DFT results

We ran PBEsol on HSE06 geometries on interstitial H (charge +1; 1.3 Å into the amorphous SiO2 from the interface; nearest its centre are H at 0.0 Å, O at 1.0 Å and O at 1.5 Å) in a stack of SiO₂ film on (11̄00)-oriented 4H-SiC (remark: atoms' shifts narrowly missed their lab check; one small model of the interface) and found that its defect-induced initial-state O 1s CLS of a single atom at 3.5 Å from the centre of the defect is 0.69 eV and its defect-induced initial-state Si 2p CLS of a single atom at 3.6 Å from the centre of the defect is 0.52 eV.

When an O dangling bond (backed by one Al) (charge -1; 1.4 Å into the amorphous Al2O3 from the interface; nearest its centre are O at 0.0 Å, H at 1.6 Å and Al at 1.7 Å) in a stack of amorphous Al2O3 on monolayer WSe2 is calculated with PBEsol on HSE06+D3(BJ) geometries (remark: atoms' shifts narrowly missed their lab check; one small model of the interface; includes a wider rearrangement of the stack; a bond of the stack has broken), the defect-induced initial-state O 1s CLS of a single atom at 3.6 Å from the centre of the defect is -0.48 eV and the defect-induced initial-state O 1s CLS of a single atom at 3.7 Å from the centre of the defect is -0.50 eV.

We ran PBEsol on HSE06 geometries on interstitial H (charge -1; 3.2 Å into the amorphous Al2O3 from the interface at the N face (000-1) of GaN; nearest its centre are H at 0.0 Å, Al at 1.7 Å and Al at 1.8 Å) in a stack of Al₂O₃/GaN(0001) stack (remark: atoms' shifts narrowly missed their lab check; one small model of the interface; the glass has partly ordered; includes a wider rearrangement of the stack) and found that its initial-state ΔBE(O 1s) due to the defect (single atom, 3rd highest ΔBE of 4 site types 2.6 Å from defect center) is -0.51 eV, its defect-induced chemical shift of the oxygen 1s binding energy (initial state, one atom, 2nd highest value among 4 environments at 2.6 Å from the defect centre) is -0.38 eV, its defect-induced initial-state O 1s binding-energy shift for one atom 2.6 Å from the defect center (highest value among 4 site types at that distance) is -0.32 eV, its defect-induced initial-state O 1s CLS of a single atom at 2.9 Å from the centre of the defect is -0.36 eV, its defect-induced initial-state O 1s CLS of a single atom at 3.0 Å from the centre of the defect is 0.02 eV and its defect-induced chemical shift of the aluminum 2p binding energy (initial state, one atom, lower-valued of 2 environments at 3.1 Å from the defect centre) is -0.41 eV.

We ran PBEsol on HSE06 geometries on interstitial O (charge -2; 3.6 Å into the amorphous InGaZnO4 from the interface; nearest its centre are O at 0.0 Å, Zn at 2.1 Å and In at 2.1 Å) in a stack of a-SiO₂/a-InGaZnO₄ stack (remark: atoms' shifts narrowly missed their lab check; one small model of the interface; includes a wider rearrangement of the stack) and found that its initial-state ΔBE(O 1s) due to the defect (single atom, 3rd highest ΔBE of 4 site types 2.8 Å from defect center) is -0.82 eV, its defect-induced chemical shift of the oxygen 1s binding energy (initial state, one atom, 2nd highest value among 4 environments at 2.8 Å from the defect centre) is -0.71 eV, its defect-induced initial-state O 1s binding-energy shift for one atom 2.8 Å from the defect center (highest value among 4 site types at that distance) is -0.30 eV, its defect-induced initial-state Ga 2p CLS of a single atom at 3.0 Å from the centre of the defect is -0.60 eV, its defect-induced initial-state O 1s CLS of a single atom at 3.0 Å from the centre of the defect is -0.69 eV and its defect-induced initial-state O 1s CLS of a single atom at 3.1 Å from the centre of the defect is -0.35 eV.

When an O vacancy (charge 0; 0.9 Å into the amorphous HfO2 from the SiO2/HfO2 interface nearest the channel's upper face; nearest its centre are Hf at 1.9 Å, Hf at 2.1 Å and Hf at 2.1 Å) in a stack of HfO2/SiO2 on Si(110) is calculated with PBEsol on HSE06 geometries (remark: atoms' shifts narrowly missed their lab check; one small model of the interface), the defect-induced ΔE_B(O 1s) (initial state, averaged over 2 atoms 2.9 Å from the defect center) is 0.02 eV, the defect-induced chemical shift of the oxygen 1s binding energy (initial state, one atom, lower-valued of 2 environments at 3.0 Å from the defect centre) is -0.01 eV, the defect-induced initial-state O 1s binding-energy shift for one atom 3.0 Å from the defect center (higher-valued of 2 site types at that distance) is 0.08 eV, the defect-induced initial-state Hf 4f CLS of a single atom at 3.1 Å from the centre of the defect is -0.11 eV, the defect-induced ΔE_B(O 1s) (initial state, averaged over 2 atoms 3.3 Å from the defect center) is 0.03 eV and the defect-induced initial-state Si 2p CLS of a single atom at 3.6 Å from the centre of the defect is 0.02 eV.